Cr3Si-type Mo<sub>3</sub>Si, -1.5% biaxial strain parallel to (001) by r²SCAN => 589 nm reflectivity 58.19 %, index of refraction at 589 nm 4.388, k at 589 nm 3.599, index of refraction at 193 nm 1.804, k at 193 nm 2.636
RuCo<sub>2</sub>NiAl<sub>4</sub> [No. 123], -2.4% biaxial strain parallel to (100) by GGA-PBEsol => length of lattice vector c 2.838 Å, crystal density 6.871 g/cc, avg. NN distance r<sub>NN</sub> 2.468 Å, shortest bond length from Al to its first coordination sphere 2.462 Å, distance from Al to its farthest first-shell neighbor 2.487 Å, ε<sub>zz</sub> (z normal to the (100) plane) 2.456 %
B8 AlAs, -2% biaxial strain parallel to (0001) by r²SCAN (remark: doubtful) => ΔE vs. the undeformed cell 7.133 meV atom⁻¹
MgMn2Pt9 [P4/mmm] by GGA-PBEsol => N(E) within ~0.4 eV of E<sub>F</sub> 0.776 states/eV per atom, spin polarization P close to the Fermi level 22.13 %, largest on-site spin moment 3.683 μ_B
Ti<sub>4</sub>Se<sub>3</sub>Te<sub>5</sub>, sheet, using the Zr<sub>4</sub>Se<sub>3</sub>Te<sub>5</sub> cell parameters by r2SCAN+rVV10 (remark: doubtful: the gap is so narrow that the bands may be crossed or inverted) => theoretical band gap 0.04 eV
Cs2PbZn2S4 [C2/m], +1.6% biaxial strain in the (001) plane, other dimensions held by SCAN => CBM effective mass 0.51 m_0
KBe<sub>2</sub>F<sub>5</sub> [No. 5], uniaxial strain ε = +0.5% along [001] by mTASK => theoretical band gap 12.71 eV
C<sub>4</sub>H<sub>12</sub>I<sub>4</sub>N<sub>2</sub> [No. 2], at p = 4 GPa by GGA-PBEsol => softest optical mode frequency at q = 0 (negative if unstable) 50.70 cm^-1, one-third of the trace of the high-frequency dielectric tensor 5.373, n<sub>∞</sub> (orientational average) 2.318
InTlF<sub>6</sub> [No. 148] by r²SCAN => CBM effective mass 0.53 m_0
Ag2SnSbTe4 [P2/m] by PET-OMat-S (machine-learned potential) (remark: without LO-TO splitting) => highest phonon wavenumber at q = 0 (without LO–TO splitting) 133 cm^-1
InAlPAs [No. 25], at p = 3 GPa by GLLB-SC => CBM effective mass 0.31 m_0
AgFeSnSe4 [Imma], +2% biaxial strain in the (001) plane by GGA-PBEsol => V/N 22.3 Å^3/atom